Computed values

When a neutral native Cl interstitial in tungsten chloride (WCl$_4$) (C2/m) (Cl-rich case, periodic cell with 40 atoms) is calculated with rVV10, the defect formation energy is 0.88 eV. We ran r2SCAN+rVV10 on a neutral W vacancy (site 2 of 4) in STe$_7$W$_4$ (Cm) (supercell size: 24 atoms, reference: pure elements) and found that its defect formation energy is 2.49 eV. When a neutral Mg-on-Ga antisite defect in MgPd$_5$Ga$_2$ intermetallic (I4/mmm) (supercell size: 32 atoms, reference: pure elements) is calculated with r2SCAN, the defect formation energy is -0.06 eV. When a neutral Al vacancy in iron aluminum fluoride (FeAlF$_6$) (R$\bar{3}$) (supercell size: 32 atoms, reference: pure elements) is calculated with HSE06, the defect formation energy is 16.25 eV. When a neutral N vacancy (site 4 of 6) in Cr3HfTi2N6 (P3m1) (48-atom cell, from the pure elements) is calculated with BEEF-vdW (remark: doubtful: it includes the strain energy of another functional's geometry), the defect formation energy is 1.91 eV. We ran HSE06 on a neutral In-on-Ta antisite defect in barium indium tantalum oxide (BaInTaO$_5$) (C2/c) (supercell size: 32 atoms, reference: pure elements) and found that its defect formation energy is 10.02 eV. We ran HSE06 on a neutral Ti vacancy (8-fold site) in Ti$_3$MnRh$_2$ intermetallic (P4/mmm) (supercell size: 24 atoms, reference: pure elements) (remark: doubtful: it includes the strain energy of another functional's geometry) and found that its defect formation energy is 1.72 eV. When a neutral Rh vacancy in lanthanum rhodium carbide (LaRhC$_2$) (P4$_1$) (supercell size: 32 atoms, reference: pure elements) is calculated with HSE06 (remark: doubtful: it includes the strain energy of another functional's geometry), the defect formation energy is 2.54 eV. When a neutral Au vacancy (site 1 of 7) in gold copper germanide (Au$_{14}$CuGe) (Amm2) (supercell size: 32 atoms, reference: pure elements) is calculated with r2SCAN, the defect formation energy is 0.48 eV. When a neutral As vacancy in AlAsGa$_3$P$_3$ (Pmm2) (supercell size: 32 atoms, reference: pure elements) is calculated with r2SCAN, the defect formation energy is 3.74 eV. We ran vdW-DF2 on a neutral Co-on-Ti antisite defect (site 2 of 2) in AlCo$_2$GaNi$_2$Ti$_2$ (P$\bar{4}$m2) (supercell size: 32 atoms, reference: pure elements) (remark: doubtful: it includes the strain energy of another functional's geometry) and found that its defect formation energy is 1.29 eV. When a neutral Ca vacancy (4-fold site) in Ca3Pd2 (R-3) (30-atom cell, Ca-rich) is calculated with BEEF-vdW (remark: doubtful: it includes the strain energy of another functional's geometry), the defect formation energy is 1.95 eV. When a neutral Cl vacancy (site 2 of 2) in orthorhombic Cl$_3$CsPb (Pnma) (supercell size: 40 atoms, reference: pure elements) is calculated with AM05 (remark: doubtful: it includes the strain energy of another functional's geometry), the defect formation energy is 3.11 eV. When a neutral C vacancy (next to 6 Ti) in hafnium niobium titanium carbide (HfNbTi$_3$C$_5$) (I4mm) (supercell size: 50 atoms, reference: pure elements) is calculated with r2SCAN, the defect formation energy is 0.99 eV. When a neutral Se vacancy (site 6 of 7) in SSe$_7$TaW$_3$ (P3m1) (supercell size: 36 atoms, reference: pure elements) is calculated with HSE06 (remark: doubtful: it includes the strain energy of another functional's geometry), the defect formation energy is 3.36 eV. We ran LDA on a neutral In vacancy (site 2 of 5) in Ag$_3$In$_5$Sn intermetallic (Cm) (supercell size: 27 atoms, reference: pure elements) (remark: doubtful: it includes the strain energy of another functional's geometry) and found that its defect formation energy is 0.80 eV. When a neutral Nb-on-Al antisite in Ti3Nb2Al2C3 (R-3m) (40-atom cell, from the pure elements) is calculated with r2SCAN, the defect formation energy is 1.61 eV. When a neutral Sn vacancy (site 2 of 2) in Ge$_4$Si$_3$Sn (Pm) (supercell size: 32 atoms, reference: pure elements) is calculated with MACE-MPA-0 (machine-learned potential), the defect formation energy is 1.36 eV. We ran r2SCAN+SOC on a neutral Pd vacancy (site 1 of 4) in Mg$_2$TaPd$_9$ intermetallic (P4/mmm) (supercell size: 24 atoms, reference: pure elements) (remark: doubtful: it includes the strain energy of another functional's geometry) and found that its defect formation energy is 1.86 eV. We ran PBEsol on a neutral Ti-on-Ta antisite defect in TiTaCo$_2$Al$_4$ intermetallic (P4mm) (supercell size: 32 atoms, reference: pure elements) and found that its defect formation energy is -0.49 eV. We ran r2SCAN+D3(BJ) on a neutral In vacancy (site 4 of 7) in As$_4$In$_7$P$_3$ (R3m) (supercell size: 42 atoms, reference: pure elements) (remark: doubtful: it includes the strain energy of another functional's geometry) and found that its defect formation energy is 4.15 eV. We ran PET-OMat-S (machine-learned potential) on a neutral Hf vacancy in FHfS$_2$Tl (P2$_1$/m) (supercell size: 30 atoms, reference: pure elements) and found that its defect formation energy is 9.23 eV. We ran HSE06 on a neutral Si-on-Ge antisite defect (site 1 of 7) in Ge$_7$Si$_4$Sn (Pm) (supercell size: 24 atoms, reference: pure elements) (remark: doubtful: it includes the strain energy of another functional's geometry) and found that its defect formation energy is 0.08 eV. We ran PET-OMat-S (machine-learned potential) on a neutral Li-on-Si antisite defect in lithium scandium nickel silicide (LiScNiSi) (F$\bar{4}$3m) (supercell size: 32 atoms, reference: pure elements) and found that its defect formation energy is 2.83 eV.